Calculated properties

Au (space group Fm-3m), Ni on Au's site by DFT (PBEsol) (remark: this method missed its lab check) → relaxation volume ΔV_rel -6.0 Å^3, dE_f/dε for biaxial strain in the (111) plane, tension positive 41 meV/%, formation energy change per unit tensile strain under [100] uniaxial stress 5 meV/%
β-Si3N4(0001) with surface densities of 6.0 nm⁻² for NH2 and 6.0 nm⁻² for NH, band of the Si-N stretch of NH bonded to Hf and Si (2 modes per cell) at the reacting site after the step N-H* + Hf(NEtMe)4 → N-Hf(NEtMe)3* + HNEtMe, 1.5 nm² supercell by r2SCAN+rVV10 (remark: such values missed their lab check in r2SCAN+rVV10; the product may have lower forms) → intensity-weighted average harmonic wavenumber 884 cm^-1
a Ge dangling bond (backed by three Ge) near the interface of SiO2 on Ge(001), 0.7 Å into the Ge from interface 1, total charge +1, reaction: Ge-H + H on an anion → bare Ge + H2 by DFT (r2SCAN) (remark: one path at one site in one model; the reactants have a lower arrangement; not checked against measurements) → energy barrier from the initial state to the transition state 0.51 eV, reaction energy, ΔE 0.25 eV
amorphous In-Ga-O with In:Ga = 1:1, O atom (neighbours Ga at 1.86 Å (which has 5 O), In at 2.05 Å (5 O), In at 2.24 Å (6 O)), pristine, quenched model 3 by HSE06 ΔSCF on r2SCAN geometries (remark: not checked against measurements; a learned potential made the glass) → O 1s XPS binding energy shift vs. the mean over O atoms in the defect-free film -0.26 eV
surface reaction SiBrCl(a) → SiCl(a) + Br(a) on the Si termination of TiSi(210) (unit cell axes b < c < a) by rev-vdW-DF2 → stretched Si-Br bond length in the TS geometry (bond breaking) 3.12 Å, absolute value of the transition-state imaginary frequency, frozen slab 75 cm^-1, net atomic Bader charges summed over the adsorbate in the transition state -0.81 e, ZPE(TS) − ZPE(reactant state) -0.01 eV
chlorine-terminated Si(001)-2×1 surface, reaction GeCl2(g) + Cl* → GeCl3* (insertion in a surface bond) at a surface Si atom, 2.36 nm² surface cell by transition-state theory on HSE06-D3(BJ)//r2SCAN+rVV10 (remark: not checked against measurements) → base-10 log of the elementary-step rate constant, in s⁻¹, from the adsorbed initial state at 800 °C 7.4, base-10 log of the elementary-step rate constant, in s⁻¹, from the adsorbed initial state at 1000 °C 8.1
Mg-for-Sn substitution in a freestanding 1T-phase SnSe2 monolayer by r2SCAN+rVV10 (remark: such values missed their lab check) → charge-state transition level (+2/0) referenced to the VBM -0.13 eV, charge-state transition level (+2/0) under the CBM 1.24 eV, ε(+2/0) − E_vac -6.47 eV, charge-state transition level (0/-2) referenced to the VBM 1.05 eV, charge-state transition level (0/-2) under the CBM 0.06 eV, ε(0/-2) − E_vac -5.29 eV
hydroxyl-terminated α-Al2O3(0001) (15.3 μ-OH/nm²), band of the C-C stretch of CH3 bonded to C (one mode per cell) at the reacting site after the step O-H* + Hf(MeCp)2Me(OMe) → O-Hf(MeCp)2(OMe)* + CH4, 1.4 nm² supercell by rev-vdW-DF2 (remark: such values missed their lab check in r2SCAN+rVV10; the product may have lower forms) → harmonic frequency 628 cm^-1
monoclinic HfO2 (space group P21/c), C on O's site next to Si on Hf's site, charge +1, spin 1/2, on the O site with 4 Hf at a mean 2.20 Å, about C1 symmetry, nucleus: O with 3 Hf at 2.06 to 2.14 Å, 2.7 Å from the atom with the most spin by PBEsol on HSE06 geometries (remark: this charge is never the stable one) → isotropic ¹⁷O HFCC -14.9 MHz, anisotropic ¹⁷O hyperfine coupling constant b (A∥ = a + 2b) -4.29 MHz, quadrupolar coupling constant χ of oxygen-17 -1.08 MHz, spin-up minus spin-down electron count in the atom's Voronoi cell 0.031 electrons
H-occupied O vacancy in amorphous Ga-Zn oxide with Ga:Zn = 1:5, averaged across sites, E_F at the CBM, relative to half the O2 and half the H2 energies by DFT (r2SCAN) (remark: a learned potential made the glass; not checked against measurements; some of its traps are shallow in r2SCAN, and may ionise in a larger cell) → formation energy in charge state -1 4.66 eV
cubic SrTiO3, ruthenium interstitial defect by r2SCAN with HSE06 band edges (remark: a lower state may be missing; such peaks were too low in GaN) → peak photon energy emitted if hole capture by the +1 charge state is radiative 1.17 eV
reaction CH3C(O)OOH + SiH(OH)(CH3)(SiH3) → CH3COOH + Si(OH)2(CH3)(SiH3) in aqueous solution, purely implicit solvation in pure water, undissociated molecules at 1 M by PBE0-D3(BJ)/SMD//B3LYP-D4 (remark: checked against only a few measurements) → reaction Gibbs energy Δ_rG at 25 °C -435.5 kJ/mol